Calculated properties

Q: What does rev-vdW-DF2 give for CH3CH(CH3)OH* → CH3C(CH3)OH* + H* on Ru(0001) with 1.9 chd per nm² (1.59 nm² cell, chd: 1,3-cyclohexadiene) (remark: this method missed its lab check on clean surfaces' barriers)?
A: The activation barrier from the adsorbed reactant is 0.86 eV.

Q: What does rev-vdW-DF2//r2SCAN+rVV10 give for the reaction O-Ti(NMe2)3* + H2O → O-Ti(NMe2)2(OH)* + HNMe2 (co-reactant's ligand exchange; following O-H* + Ti(NMe2)4 → O-Ti(NMe2)3* + HNMe2; the grafted Ti is bonded to two O of the surface) on (-111) surface of monoclinic ZrO2, hydroxylated with 4.5 bridging OH per nm² (1.33 nm² supercell) (remark: not checked against measurements; includes a rearrangement after desorption)?
A: The desorption energy of the gaseous product is -0.17 eV.

Task: estimate the HSE06 + one-dimensional multiphonon theory result for Tc on Zn's site in wurtzite ZnO (P63mc) (net spin 2 μB at charge +3 and 1 μB at charge +2) (remark: the spin is unsure; from an extrapolated curve; other routes probably dominate; depends on where the coupling is taken; such values missed their lab check badly, and real capture can be far faster).
Answer: direct multiphonon capture cross-section at 300 K (electron capture at charge +3) 1e-16 cm², direct multiphonon capture cross-section at 150 K (electron capture at charge +3) 1.6e-16 cm², direct multiphonon capture cross-section at 450 K (electron capture at charge +3) 8.1e-17 cm², direct multiphonon capture coefficient at 300 K (electron capture at charge +3) 2.4e-09 cm³/s and activation energy of the capture cross-section near 300 K (electron capture at charge +3) -0.01 eV

Q: What does ωB97X-D3(BJ) give for the reactant complex of the gas-phase abstraction NbH3Cp2 + CH3 → NbH2Cp2 + CH4 (doublet)?
A: The Nb-H distance (bond that the reaction breaks) is 1.73 Å, the Nb-H Mayer bond order (bond that the reaction breaks) is 0.86, the C-H distance (bond that the reaction forms) is 3.51 Å and the C-H Mayer bond order (bond that the reaction forms) is 0.00.

Q: What does r²SCAN give for Al on Mg's site next to a vacancy of Mg in MgO (Fm-3m) (charge -1)?
A: The Bader charge of O (mean over 2 atoms 1.5 Å from the defect's centre) is -1.66 e, the Bader charge of O (mean over 2 atoms 2.5 Å from the defect's centre) is -1.69 e, the Bader charge of O (mean over 2 atoms 2.7 Å from the defect's centre) is -1.64 e, the Bader charge of Mg (mean over 2 atoms 3.2 Å from the defect's centre) is 1.67 e, the Bader charge of O (mean over 2 atoms 3.3 Å from the defect's centre) is -1.68 e and the Bader charge of O (mean over 2 atoms 3.4 Å from the defect's centre) is -1.64 e.

Task: estimate the rev-vdW-DF2 result for Co(acac)2 adsorbed on Si-terminated CoSi2(111) precovered with 4.0 CH3 per nm² (1.49 nm² cell, acac: acetylacetonate) (remark: this method missed its lab check on clean surfaces; the surface itself rearranges).
Answer: adsorption energy (negative if bound) -1.58 eV

Q: What does LAK on r2SCAN geometries give for MgZnO2 (Pmc21) with Si on 6.25% of the Mg sites (1.3×10²¹ cm⁻³) (ordered alloy, periodic array of neutral dopants, at the undoped r2SCAN lattice, no spin-orbit coupling) (remark: the same calculation in HSE06 missed its lab check)?
A: The Fermi level above the valence band edge is 4.244 eV, the rise of the absorption edge is 1.416 eV, the optical effective mass of the electrons is 0.610 m_e and the unscreened plasma energy is 2.45 eV.

Q: What does HSE give for interstitial Cr in InAl3P4 (P-43m) (an ordered alloy) (remark: a lower state may be missing; a less sure level; may be too deep; less sure for a partly filled d or f shell; the host's gap may be too narrow; this method missed its lab check)?
A: The transition level above valence band (+1/0) is 2.34 eV and the transition level below conduction band (+1/0) is 0.06 eV.

Q: What does r2SCAN+rVV10 give for tetragonal (P42/nmc) ZrO2 with Al on 12.5% of the cation sites and compensating vacancies on 3.12% of the O sites (clamped to the polar phase's (001) plane at -2% biaxial strain, in its own lowest orientation, one quasi-random Zr28Al4O62 cell) (remark: this method missed its lab check; the tetragonal cell is distorted, and is tetragonal only on average)?
A: The mean static permittivity (at fixed strain) is 25.5, the static permittivity normal to the film (at fixed strain, with its fourfold axis in the film's plane) is 28.2, the lowest principal static permittivity (at fixed strain) is 22.6, the middle principal static permittivity (at fixed strain) is 25.6 and the highest principal static permittivity (at fixed strain) is 28.3.

Q: What does RPBE//r2SCAN+rVV10 give for the etch step *Ta + *Cl → TaCl(g) (the Ta is an adatom, and takes Cl from the terrace) on Cl-covered Ta(110) (0.8 Cl atoms per nm² on the terrace) (1.23 nm² surface cell) (remark: not checked against measurements; the open-shell product is less sure)?
A: The reaction energy (to the separated products) is 5.95 eV, the desorption energy of the gaseous product is 5.67 eV and the desorption energy of the gaseous product (from its lowest adsorbed form found) is 5.48 eV.

Task: estimate the ωB97M-V/SMD//B3LYP-D4 result for the first transition state in the aqueous cleavage of the Si-O bond of Si(OH)3-OH by OH⁻ (2 further explicit waters, etchant at 1 mol/L, associative path; at this point: Si-O forms).
Answer: Si-O Wiberg bond order (bond to the leaving group) 0.73, intrinsic atomic orbital charge on the central Si 1.89 e, intrinsic atomic orbital charge on the leaving O -0.94 e and Si-O Wiberg bond order (forming bond) 0.22

Task: estimate the r2SCAN+rVV10 result for a 2-atom Bi cluster on hydroxylated α-Al2O3(0001), with 15.3 bridging OH per nm² (lowest form found, unreacted with the surface) (remark: this method missed its lab check; the flat form isn't level).
Answer: binding energy per atom against isolated adatoms (positive if bound) 1.14 eV, energy to detach one atom as an isolated adatom 2.28 eV and binding energy per atom against free atoms (positive if bound) 1.43 eV

Q: What does r2SCAN+rVV10 give for a gain peak (mostly the O-H stretch of OH bonded to Mg and Si) in the infrared difference spectrum (after less before, reacting groups only, field normal to the surface, 20 cm-1 line width) of the step Mg-O-H* + HfCl4 → Mg-O-HfCl3* + HCl (earlier: MgCp2 binds at O-H and loses Cp as CpH, then H2O replaces the grafted group's Cp with OH, releasing CpH) on α-cristobalite SiO2(101) surface with 4.9 single silanol groups per nm² (cell area 1.6 nm²) (remark: not checked against measurements; other bonds also changed, which the equation doesn't show; the product may have lower forms)?
A: The infrared intensity gained (per cell, as that of one line of the same height) is 3.0 km/mol.

Q: What does ωB97M-V//ωB97X-D3(BJ) give for gaseous Co(OOH)(CO)3?
A: The energy of the singlet relative to the triplet is 33.1 kJ/mol.

Task: estimate the binary-encounter-Bethe (BEB) theory on G0W0 levels//ωB97X-D3(BJ) result for gaseous BF(OH) (name: fluoro(hydroxo)boron) (remark: this method missed its lab check).
Answer: peak total electron-impact ionization cross section 4.74 Å²

Q: What does HSE give for gold incorporated on the silicon sublattice in 4H-SiC (P63mc) (4H polytype, charge 0, spin 3/2, on the hexagonal site of Si, about C3v symmetry, nucleus: C with 4 Si at 1.87 to 1.89 Å, 4.77 Å from the atom with the most spin, mean of 6 alike)?
A: The principal ¹³C hyperfine value (smallest in size) is 3.11 MHz, the principal ¹³C hyperfine value (middle in size) is 3.21 MHz, the principal ¹³C hyperfine value (largest in size) is 7.78 MHz and the core-polarization part of the isotropic ¹³C hyperfine coupling is -1.56 MHz.

Q: What does PBEsol ΔSCF on r2SCAN+rVV10 geometries give for a C atom (in C12H29N3Ta; bonded to N and 3 C) of the adsorbed product of the step O-H* + Ta(NtBu)(NEt2)3 → O-Ta(NtBu)(NEt2)2* + HNEt2 on hydroxylated hexagonal La2O3(0001) (10.0 OH/nm²) (adsorbed at an areal density of 0.83/nm²) (remark: its lab check passed, but had no case like this; one of several forms of this termination; the surface is metastable, as it has a lower form; the product may have lower forms; a little less sure, as it converged slowly)?
A: The core-level C 1s binding energy (from the vacuum level of the adsorbate-free surface, calibrated to one measured line) is 289.49 eV.

Q: What does r²SCAN give for a regular Ge-Ge bond with an added H atom near the nitrided GeO2/Ge(001) interface (at a depth of 1.1 Å in the Ge from interface 2) (remark: one site in one model; the passivant doesn't stay bonded at the defect; not checked against measurements)?
A: The binding energy (positive if bound) relative to a free H atom (Fermi level at the VBM of Ge) is 2.36 eV and the binding energy (positive if bound) relative to a free H atom (Fermi level at mid-gap of Ge) is 2.22 eV.

Q: What does ωB97M-V/SMD//B3LYP-D4 give for the aqueous cleavage of the Si-Si bond of SiF3-Si(OH)3 (a cluster model of silicon) by F⁻ (3 further explicit waters, etchant at 1 mol/L, associative path) (remark: this method missed its lab check)?
A: The gas-phase electronic part of the Gibbs energy barrier at 25 °C is 82.3 kJ/mol, the continuum solvation part of the Gibbs energy barrier at 25 °C is 3.7 kJ/mol, the zero-point part of the Gibbs energy barrier at 25 °C is 0.8 kJ/mol, the thermal enthalpy part of the Gibbs energy barrier at 25 °C is -3.0 kJ/mol and the entropic (-TΔS) part of the Gibbs energy barrier at 25 °C is 6.2 kJ/mol.

Task: estimate the r²SCAN result for fluorine incorporated on the oxygen sublattice neighboring scandium incorporated on the hafnium sublattice in ordered Hf0.5Zr0.5O2 (Pc) (polar orthorhombic phase, alternating Hf/Zr (001) layers, charge state 0, O site coordinated by 2 Hf (2.04–2.13 Å) and 1 Zr (2.17 Å)).
Answer: Bader charge of O (mean over 2 atoms 4.9 Å from the defect's centre) -1.33 e

Q: What does LAK on r2SCAN geometries give for a Zn atom (bonded to 5 O; 3.16 Å from the defect) at an O vacancy holding one H (charge -1; as H on metal; the missing O was bonded to 1 Ga and 3 Zn; nearest metals Zn at 1.3 Å, Ga at 1.7 Å, Zn at 2.0 Å, Zn at 2.1 Å and Zn at 3.2 Å) in a-Ga-Zn-O (cation ratio Ga:Zn = 1:2) (remark: such values missed their lab check; a learned potential made the glass; it may ionize in a larger cell; metals trap two of the electrons, and in HSE06 such forms are almost never as stable as charge +1)?
A: The quadrupole coupling C_Q of ⁶⁷Zn is -22.8 MHz.

Q: What does r²SCAN give for an O atom (bonded to 3 In; 2.57 Å from the defect) at an O vacancy holding one H (charge -1; as H on metal; the missing O was bonded to 3 In; nearest metals In at 1.7 Å, In at 2.0 Å, In at 2.3 Å, In at 2.9 Å and Zn at 3.4 Å) in a-In-Zn-O (cation ratio In:Zn = 5:1) (remark: such values missed their lab check; a learned potential made the glass; the structure isn't a minimum in HSE06; it may ionize in a larger cell; metals trap two of the electrons, and in HSE06 such forms are almost never as stable as charge +1)?
A: The quadrupole coupling C_Q of ¹⁷O is 6.12 MHz and the field-gradient asymmetry η is 0.30.

Task: estimate the rev-vdW-DF2 result for Al(N(CH3)2)Cl* decomposition to AlCl* and N(CH3)2* on the Al termination of Ni2Al3(10-11).
Answer: Al-N distance in the transition state (breaking bond) 2.97 Å, magnitude of the transition state's imaginary frequency (rigid slab) 153 cm-1 and zero-point correction to the forward barrier -0.05 eV

Task: estimate the HSE06 on r2SCAN geometries result for a Ga atom (bonded to 4 O; 2.93 Å from the defect) at an O vacancy (charge +2; the missing O was bonded to 2 Ga and 1 Zn; nearest metals Ga at 2.1 Å, Ga at 2.5 Å, Zn at 2.6 Å, Ga at 2.9 Å and Ga at 3.3 Å) in a-Ga-Zn-O (cation ratio Ga:Zn = 5:1) (remark: such values missed their lab check; a learned potential made the glass; includes a lasting rearrangement of the glass).
Answer: quadrupole coupling C_Q of ⁷¹Ga 13.6 MHz

Q: What does r2SCAN with HSE06 band edges give for gallium incorporated on the aluminum sublattice in cubic ordered AlSb0.125As0.875 (F-43m) (ordered alloy, 16e, first shell of 3 As and 1 Sb at 2.49 Å on average, atoms exchanged with elemental reservoirs) (remark: not checked against measurements)?
A: The formation energy with Fermi level in mid gap is 0.29 eV and the most stable charge with Fermi level in mid gap is 0.00 e.

Task: estimate the r²SCAN result for Ga-site-doped GaAs (F-43m) with 3.4×10²⁰ Hf atoms per cm³ (1.56% of that sublattice) (periodic neutral impurities, r2SCAN lattice of the undoped host, spin-orbit coupling neglected) (remark: not checked against measurements; dopant states pin the Fermi level, so the carrier count is an estimate).
Answer: band velocity relative to the undoped band's (corrected for the array's band folding, conduction band, at the level that 0.5 electrons per dopant would reach) 0.96, spectral weight kept by the unfolded band (conduction band, at the level that 0.5 electrons per dopant would reach) 94 %, share of the band on Hf (conduction band, at the level that 0.5 electrons per dopant would reach) 2.7 % and share of the band on the replaced atom before doping (conduction band, at the level that 0.5 electrons per dopant would reach) 0.9 %

Q: What does HSE06 ΔSCF on r2SCAN geometries give for an In atom (neighbours O at 2.07, 2.09, 2.11 and 2.12 Å; nearest metal In at 3.11 Å; 2.48 Å from the defect) at an O vacancy (charge +2; the missing O was bonded to 3 In; nearest metals In at 2.5 Å, In at 2.6 Å, In at 2.9 Å, Ga at 3.1 Å and In at 3.2 Å) in a-In-Ga-O (cation ratio In:Ga = 3:1) (remark: not checked against measurements; a learned potential made the glass; includes a lasting rearrangement of the glass; without the cell's charged background, about 0.2 eV higher per unit of positive charge)?
A: The core-level In 3d binding-energy shift (relative to its element's mean in the defect-free film) is 0.80 eV.

Q: What does r²SCAN give for an O atom (bonded to 2 In and 1 Ga; 3.96 Å from the defect) at an O vacancy with one H 3.4 Å away (charge -1; as H on metal; the missing O was bonded to 3 In and 1 Ga; the metals nearest to the vacant site are In at 1.5 Å, In at 2.0 Å, Ga at 2.2 Å, In at 3.3 Å and Ga at 3.6 Å) in a-In-Ga-O (cation ratio In:Ga = 1:1) (remark: such values missed their lab check; a learned potential made the glass; metals trap two of the electrons, and in HSE06 such forms are almost never as stable as charge +1)?
A: The quadrupole coupling C_Q of ¹⁷O is 5.12 MHz and the field-gradient asymmetry η is 0.33.

Task: estimate the PBE0-D3(BJ)/SMD//B3LYP-D4 result for the aqueous cleavage of the Si-P bond of SiH2(OH)-PH2 (a cluster model of phosphorus-doped silicon) by water (helped by NH3) (1 M etchant, 3 more waters treated explicitly, associative channel) (remark: this method missed its lab check).
Answer: Gibbs energy barrier at 25 °C (largest rise from the reactants or any minimum reached first) 44.0 kJ/mol and log10 of the Eyring rate per bond in s⁻¹ (25 °C, 1 mol/L of etchant) 5.1

Q: What does r2SCAN ΔSCF give for a Ga atom (with a share of the trapped electrons; neighbours O at 1.91, 1.96 and 2.05 Å; nearest metal Zn at 2.49 Å; 1.65 Å from the defect) at an O vacancy holding one H (charge -1; as H on metal; the missing O was bonded to 1 Ga and 2 Zn; nearest metals Zn at 1.6 Å, Ga at 1.6 Å, Zn at 2.6 Å, Zn at 2.7 Å and Zn at 3.4 Å) in amorphous oxide with a metal composition of In:Ga:Zn = 2:1:1 (remark: not checked against measurements; a learned potential made the glass; it may ionize in a larger cell; metals trap two of the electrons, and in HSE06 such forms are almost never as stable as charge +1; without the cell's charged background, about 0.2 eV higher per unit of positive charge)?
A: The core-level Ga 2p binding-energy shift (relative to its element's mean in the defect-free film) is -0.39 eV.

Q: What does r2SCAN molecular dynamics give for the N PKA in cubic BN (F-43m) (PKA bonded to 4 B, 184-atom supercell, 0 K, recoil along [-0.08 -1 -0.75], 33° from the direction to a bonded neighbor, impact parameter 0.4 Å relative to the N atom 2.5 Å ahead)?
A: The farthest excursion of the struck atom (after a recoil of 35.7 eV) is 2.86 Å.

Task: estimate the r²SCAN result for AlSb (F-43m) with C on 6.25% of the Sb sites (1.1×10²¹ cm⁻³) (periodic array of neutral dopants, at the undoped r2SCAN+rVV10 lattice, no spin-orbit coupling) (remark: the same calculation in HSE06 missed its lab check).
Answer: optical effective mass of the holes 0.449 m_e and unscreened plasma energy 1.81 eV